DFT results

With r²SCAN, we obtain for Li3PdSr [P-1, no. 2] a net magnetization of 0.0 Bohr magnetons per atom.
With r²SCAN, we obtain for CuRu6Ta5 [Immm, no. 71] a modulus of rigidity of 85 GPa and a modulus of elasticity in tension of 231 GPa.
Calculations on IrSSb [Pca2_1, no. 29] with r²SCAN+rVV10 yield a density of 10.36 g/cm^3, an energy relative to the most stable decomposition products of -117 meV atom⁻¹ and a cohesive energy of 5.09 eV/atom. As measured, IrSSb (tolovkite, P213) has a density of 10.5 g/cm³.
With r²SCAN disordered spins, we obtain for MnTi [Pm-3m, no. 221] (transition: Curie) a MFA Curie temperature from disordered spin configurations of 821 K.
With r²SCAN+U, we obtain for Ni5GeO4(BO3)2 [Pnma] a calculated E_gap of 3.4 eV.
With r²SCAN, we obtain for Co4Fe3Ga [P4/mmm, no. 123] a density of 8.56 g/cm^3, an energy relative to the most stable decomposition products of 0 meV atom⁻¹, a cohesive energy of 4.71 eV/atom and a DOS(EF) of 0.17 per eV per atom.
Calculations on Ge2MnNi3 [P2_1/m, no. 11] (double counting: fixed, bands: pbesol, kelvin: 600) with PBEsol+DMFT at 600 K with a fixed double counting yield a magnetic-ion character at the poorer band edge in DMFT, set to 0 if gapless or if a wide band determines the gap of 0.00 %.
With HSE06, we obtain for Al2Mg2S3Te2 [P-3m1, no. 164] a calculated min. direct gap of 3.65 eV and a calculated band gap in the presence of spin-orbit coupling of 2.69 eV.
Calculations on GeNiV [Pnma, no. 62] with r²SCAN yield a density of 7.66 g/cm^3, an energy relative to the most stable decomposition products of -56 meV atom⁻¹, a cohesive energy of 4.80 eV/atom and a DOS(EF) of 0.15 per eV per atom.
Calculations on the (201) surface of LuNi4As2 [P42/mnm] (no spin) with r²SCAN yield a specific surface energy of 1.5 J/m2.
Calculations on Ho5Li3S8 [R-3m, no. 166] with r²SCAN yield a cell volume per atom of 20 Å^3/atom.
Calculations on Li7O12Ti5 [C2/m, no. 12] with r²SCAN yield a net magnetization of 0.0 Bohr magnetons per atom.
With a learned potential, Reuss's bound at 300 K, on a structure that the potential relaxed and DFT didn't, we obtain for ZrNb3C4 [R-3m] a Reuss-averaged bulk modulus BR at room temperature (ML potential) of 289.2 GPa.
Calculations on Ti5Si4 [P41212] with r²SCAN yield a net magnetization of 0.0 Bohr magnetons per atom.
With HSE06, we obtain for In2Ti2O7 [C2/m] a calculated min. direct gap of 4.86 eV.
With r²SCAN, we obtain for the (001) surface of Ti4TaB6 [Amm2] a specific surface energy of 2.3 J/m2.